Computed values

Crystal; System; Method; Remark; Result
amorphous InGaZnO4 (a-InGaZnO4); "O atom (of a hydroxyl; neighbours Zn at 2.00 Å (which has 4 O), Zn at 2.15 Å (4 O), In at 2.18 Å (6 O); H at 0.979 Å; 0.98 Å from the defect) at interstitial H (charge +1; as a hydroxyl; nearest metals Zn at 2.5 Å, Zn at 2.5 Å, In at 2.6 Å, Zn at 2.7 Å and Ga at 3.1 Å)"; r²SCAN; "such values missed their lab check; a learned potential made the glass; includes a lasting rearrangement of the glass; the sign means little, as η is near 1"; "electric quadrupole coupling constant C_Q of the O-17 nucleus -5.49 MHz; asymmetry parameter η of the electric field gradient tensor 0.85"
In-Ga-Zn oxide (amorphous, 3:1:2 metal atomic ratio); O atom (bonded to 2 In and 1 Ga at 1.85 to 2.07 Å), pristine, quenched model 5; r²SCAN; "such values missed their lab check; a learned potential made the glass"; "electric quadrupole coupling constant C_Q of the O-17 nucleus 4.69 MHz; asymmetry parameter η of the electric field gradient tensor 0.51"
In-Ga-Zn oxide (amorphous, 10:1:1 metal atomic ratio); O atom (bonded to 3 In and 1 Ga at 1.89 to 2.23 Å), pristine, quenched model 2; HSE06 on r²SCAN geometries; "such values missed their lab check; a learned potential made the glass; the sign means little, as η is near 1"; electric quadrupole coupling constant C_Q of the O-17 nucleus -1.69 MHz
In-Ga-Zn oxide (amorphous, 2:2:1 metal atomic ratio); "O atom (bonded to 1 Ga and 2 Zn; 2.78 Å from the defect) at interstitial H (charge +1; as a hydroxyl; nearest metals Zn at 2.4 Å, In at 2.6 Å, In at 2.7 Å, Zn at 2.8 Å and Ga at 2.9 Å)"; r²SCAN; "such values missed their lab check; a learned potential made the glass; the sign means little, as η is near 1"; "electric quadrupole coupling constant C_Q of the O-17 nucleus 4.28 MHz; asymmetry parameter η of the electric field gradient tensor 0.95"
amorphous Ga2O3; "O atom (bonded to 3 Ga; 3.56 Å from the defect) (the lower in coupling of 2 such) at an O vacancy holding two H (charge 0; as two H on metals; the missing O was bonded to 3 Ga; nearest metals Ga at 1.8 Å, Ga at 1.8 Å, Ga at 2.5 Å, Ga at 3.1 Å and Ga at 3.5 Å)"; HSE06 on r²SCAN geometries; "such values missed their lab check; a learned potential made the glass"; electric quadrupole coupling constant C_Q of the O-17 nucleus 4.48 MHz
In-Ga-Zn oxide (amorphous, 2:3:1 metal atomic ratio); O atom (bonded to 3 In at 2.08 to 2.18 Å), pristine, quenched model 1; LAK on r²SCAN geometries; "such values missed their lab check; a learned potential made the glass"; electric quadrupole coupling constant C_Q of the O-17 nucleus -4.10 MHz
In-Ga-Zn oxide (amorphous, 1:3:2 metal atomic ratio); "O atom (bonded to 2 Ga and 1 Zn; 3.99 Å from the defect) at interstitial H (charge -1; as H on metal; nearest metals Zn at 1.8 Å, In at 1.9 Å, Ga at 2.7 Å, In at 3.2 Å and Ga at 3.2 Å)"; r²SCAN; "such values missed their lab check; a learned potential made the glass; usually not the lowest form at this charge"; "electric quadrupole coupling constant C_Q of the O-17 nucleus 6.38 MHz; asymmetry parameter η of the electric field gradient tensor 0.19"
In-Ga-Zn oxide (amorphous, 4:2:3 metal atomic ratio); O atom (bonded to 1 In and 2 Ga at 1.88 to 2.11 Å), pristine, quenched model 5; HSE06 on r²SCAN geometries; "such values missed their lab check; a learned potential made the glass"; electric quadrupole coupling constant C_Q of the O-17 nucleus 4.82 MHz